Computed values

Q: What does r²SCAN+rVV10 give for a fully strained (unrelaxed in-plane) epitaxial Nb layer on Zr(0001) (3 monolayers) (remark: the slab's magnetism may be an artefact)?
A: The work function Φ is 4.22 eV, the d_min(first layer–Zr_sub) is 2.86 angstrom, the abs(ms) per atom in the topmost layer, Hirshfeld partitioning is 0.76 μ_B and the top-layer d-band centroid relative to the Fermi energy is 0.86 eV.

Q: What does PBEsol on rescaled r²SCAN geometries give for a freestanding 0.73-nm-thick (111)-oriented thin film of molybdenum [Im-3m, cubic] (8 atomic layers, with 5.8 Cl atoms/nm² adsorbed in an ordered layer on the top face) (remark: this method missed its lab check on elements' work functions)?
A: The WF (avg. of top and bottom faces) is 4.28 eV.

Q: What does rev-vdW-DF2 give for an adlayer of atomic Cl on Si-terminated PtSi(011) (axes b < a < c) (1.58 nm² cell)?
A: The eΦ at an adsorbate coverage of 7.6 per nm² is 5.50 eV and the Δq_Bader per adsorbate (mean, negative for electron gain) at 7.6 nm⁻² is -0.67 e.

Task: estimate the rev-vdW-DF2 result for an adlayer of iPr-dad on Ni/Si-terminated NiSi(111) (1.54 nm² cell, iPr-dad: 1,4-diisopropyl-1,4-diazabutadiene).
Answer: eΦ at an adsorbate coverage of 0.6 per nm² 3.88 eV, Δq_Bader per adsorbate (mean, negative for electron gain) at 0.6 nm⁻² -1.45 e, eΦ at an adsorbate coverage of 1.3 per nm² 3.29 eV, Δq_Bader per adsorbate (mean, negative for electron gain) at 1.3 nm⁻² -1.53 e, eΦ at an adsorbate coverage of 1.9 per nm² 3.26 eV and Δq_Bader per adsorbate (mean, negative for electron gain) at 1.9 nm⁻² -1.46 e

Q: What does r²SCAN+rVV10 give for an inhibitor layer of pentanenitrile (bound by BuCN → C5H8N* + ½ H2) on clean (0001) surface of ruthenium (1.57 nm² cell, 0.6 molecules per nm²)?
A: The work function Φ is 4.52 eV.

Task: estimate the PBEsol on rescaled r²SCAN geometries result for a free-standing 0.61 nm thick (110) film of NiAl [Pm-3m] (3 atomic layers, with 8.6 N atoms/nm² adsorbed in an ordered layer on the top face) (remark: this method missed its lab check on elements' work functions).
Answer: WF (avg. of top and bottom faces) 5.32 eV

Task: estimate the rev-vdW-DF2 result for an adlayer of WCp on Si-terminated tetragonal WSi2(112) (1.66 nm² cell).
Answer: eΦ at an adsorbate coverage of 4.2 per nm² 3.68 eV and Δq_Bader per adsorbate (mean, negative for electron gain) at 4.2 nm⁻² 0.07 e

Q: What does rev-vdW-DF2 give for an adsorbed acac layer on Co/Si-terminated CoSi₂(110) (1.62 nm² cell, acac: acetylacetonate)?
A: The eΦ at an adsorbate coverage of 2.5 per nm² is 3.96 eV, the Δq_Bader per adsorbate (mean, negative for electron gain) at 2.5 nm⁻² is -2.18 e, the eΦ at an adsorbate coverage of 3.1 per nm² is 3.33 eV, the Δq_Bader per adsorbate (mean, negative for electron gain) at 3.1 nm⁻² is -1.68 e, the eΦ at an adsorbate coverage of 3.7 per nm² is 2.98 eV and the Δq_Bader per adsorbate (mean, negative for electron gain) at 3.7 nm⁻² is -1.72 e.

Q: What does rev-vdW-DF2//r²SCAN+rVV10 give for the bare nickel (111) facet (0.62 nm² cell)?
A: The work function Φ is 5.35 eV.

Task: estimate the r²SCAN+rVV10 result for one Fe atom on free-standing graphene with a six-atom hole (one ring) whose 6 rim atoms each carry one F (where it lands, in a periodic sheet of 72 atoms).
Answer: Φ (atom side) 4.11 eV

Task: estimate the r²SCAN+rVV10 result for one Ru adatom on unsupported graphene with one missing C atom, under 4% biaxial tension (where it lands, in a periodic sheet of 71 atoms).
Answer: Φ (atom side) 4.24 eV

Q: What does RPBE//r²SCAN+rVV10 give for initially bare Cu(110), after adsorbing 8.4 O per nm² (0.72 nm² cell) (remark: a rebuilt layer, which a real surface needn't reach; r2SCAN+rVV10 missed its lab check on level shifts)?
A: The work function Φ is 4.52 eV and the Φ(modified) − Φ(unmodified) is 0.22 eV.

Task: estimate the RPBE on rescaled r²SCAN geometries result for a freestanding 0.23-nm-thick (112)-oriented thin film of titanium trialuminide [I4/mmm, tetragonal] (D022 structure, 1 atomic layer) (remark: this method missed its lab check on elements' work functions).
Answer: work function 4.08 eV

Task: estimate the rev-vdW-DF2 result for the CH adlayer on the Si-terminated HfSi(210) surface (b < c < a) (1.07 nm² cell).
Answer: eΦ at an adsorbate coverage of 7.5 per nm² 4.18 eV, Δq_Bader per adsorbate (mean, negative for electron gain) at 7.5 nm⁻² -1.56 e, eΦ at an adsorbate coverage of 8.4 per nm² 4.14 eV, Δq_Bader per adsorbate (mean, negative for electron gain) at 8.4 nm⁻² -1.57 e, eΦ at an adsorbate coverage of 9.4 per nm² 4.11 eV and Δq_Bader per adsorbate (mean, negative for electron gain) at 9.4 nm⁻² -1.60 e

Task: estimate the r²SCAN+rVV10 result for one Re adatom on unsupported graphene with a double vacancy whose 4 dangling bonds are each capped by one H (where it lands, in a periodic sheet of 74 atoms).
Answer: Φ (atom side) 4.26 eV

Q: What does rev-vdW-DF2 give for an adsorbed layer of SiF on Si-terminated TaSi₂(10-12) (1.53 nm² cell) (remark: the surface itself rearranges; lies above a mixture of thinner and denser layers in rev-vdW-DF2)?
A: The eΦ at an adsorbate coverage of 5.9 per nm² is 5.85 eV and the Δq_Bader per adsorbate (mean, negative for electron gain) at 5.9 nm⁻² is -0.16 e.